First-principles data

[HSE06] InGaZnO4 in P2/m, N dopant on an O site, cation-ordered structure, O site coordinated by 2 Ga + 2 Zn, average distance 2.03 Å, total magnetic moment 2 μB for q = +1 and 1 μB for q = 0, metastable configuration for q = +1 (remark: one charge is never the lowest (negative U)): configuration coordinate displacement ΔQ for the +1/0 transition = 2.27 amu^½ Å, ΔR_max between charge states +1 and 0 = 0.17 Å
[DD-r²SCAN] Si-I, substitutional Y dopant, total magnetization (μB): 1 for q = 0, 0 for q = -1: configuration coordinate displacement ΔQ for the 0/-1 transition = 4.07 amu^½ Å, ΔR_max between charge states 0 and -1 = 0.35 Å
[DD-r²SCAN] α-quartz SiO2 in P3221, C dopant on an O site, overall spin moment 1 μB when the defect charge is +1, 2 μB when it is 0, metastable arrangement when it is 0 (remark: one charge is never the lowest (negative U)): configuration coordinate displacement ΔQ for the +1/0 transition = 11.91 amu^½ Å, ΔR_max between charge states +1 and 0 = 0.90 Å
[r2SCAN] beta-Si3N4, Si on the N site, N site in a shell of 3 Si, mean radius 1.73 Å, charge states +2 and +1 with net moments of 1 μB and 0 μB respectively (remark: one charge would lose its carrier to a band): configuration coordinate displacement ΔQ for the +2/+1 transition = 1.06 amu^½ Å, ΔR_max between charge states +2 and +1 = 0.09 Å
[HSE06] baddeleyite-type HfO2, complex formed by a N interstitial and a H interstitial, overall spin moment 1 μB when the defect charge is +1, 0 μB when it is 0, metastable arrangement when it is 0 (remark: one charge is never the lowest (negative U)): configuration coordinate displacement ΔQ for the +1/0 transition = 2.96 amu^½ Å, ΔR_max between charge states +1 and 0 = 0.26 Å
[DD-r²SCAN] wurtzite GaN, Pb dopant on a Ga site, total magnetization (μB): 1 for q = 0, 0 for q = -1: configuration coordinate displacement ΔQ for the 0/-1 transition = 1.66 amu^½ Å, ΔR_max between charge states 0 and -1 = 0.23 Å
[r2SCAN] 4H-SiC, Pd dopant on a Si site, h configuration on the Si sublattice, M(q = -1) = 3 μ_B, M(q = -2) = 2 μ_B: configuration coordinate displacement ΔQ for the -1/-2 transition = 0.60 amu^½ Å, ΔR_max between charge states -1 and -2 = 0.07 Å